* α-aluminum(III) oxide in R3̄c, zinc–magnesium complex (Zn_{Al}–Mg_{Al}), charge 0, spin 1, about C1 symmetry, nucleus: O with 2 Al at 1.84 to 1.93 Å, 1 Mg at 1.99 Å and 1 Zn at 2.24 Å, with the most spin: DFT-HSE06 isotropic ¹⁷O hyperfine coupling a -18.8 MHz, axial ¹⁷O hyperfine coupling b (A∥ = a + 2b) -52.9 MHz, quadrupole coupling eQVzz/h of ¹⁷O -12.4 MHz, field-gradient asymmetry η 0.07, net spin on the atom (in its Voronoi cell) 0.663 electrons, net s spin on the atom (in its PAW sphere) 0.010 electrons
* monoclinic HfO2 in P21/c, Sc on Hf's site next to Ta on Hf's site, charge +1, spin 1/2, about C1 symmetry, nucleus: O with 2 Hf at 2.14 to 2.24 Å and 1 Sc at 2.19 Å, with the most spin: DFT-HSE06 isotropic ¹⁷O hyperfine coupling a -44.5 MHz, axial ¹⁷O hyperfine coupling b (A∥ = a + 2b) -122 MHz, quadrupole coupling eQVzz/h of ¹⁷O -14.5 MHz, field-gradient asymmetry η 0.09, net spin on the atom (in its Voronoi cell) 0.827 electrons, net s spin on the atom (in its PAW sphere) 0.012 electrons
* monoclinic zirconium(IV) oxide, hafnium–carbon complex (Hf_{Zr}–C_{O}), charge -1, spin 1/2, on the O site with 4 Zr at a mean 2.21 Å, about C1 symmetry, nucleus: O with 4 Zr at 2.13 to 2.32 Å, 2.7 Å from the atom with the most spin: r2SCAN on HSE06 geometries (remark: this charge is never the stable one; in a test radical the isotropic part was over 25% off the all-electron value) isotropic ¹⁷O hyperfine coupling a -19.2 MHz, axial ¹⁷O hyperfine coupling b (A∥ = a + 2b) -5.70 MHz
* HfZrO₄ (hafnium zirconate) in Pc, strontium–nitrogen complex (Sr_{Hf}–N_{O}), polar orthorhombic phase, Hf and Zr in alternate (001) planes, charge 0, spin 1/2, on the O site with 2 Hf and 1 Zr at a mean 2.11 Å, about C1 symmetry, nucleus: O with 1 N at 1.38 Å, 2 Zr at 2.26 to 2.35 Å and 2 Hf at 2.37 to 2.64 Å, 1.38 Å from the atom with the most spin: DFT-HSE06 isotropic ¹⁷O hyperfine coupling a -15.0 MHz, axial ¹⁷O hyperfine coupling b (A∥ = a + 2b) -27.5 MHz, quadrupole coupling eQVzz/h of ¹⁷O -11.5 MHz, field-gradient asymmetry η 0.47, net spin on the atom (in its Voronoi cell) 0.150 electrons, net s spin on the atom (in its PAW sphere) 0.002 electrons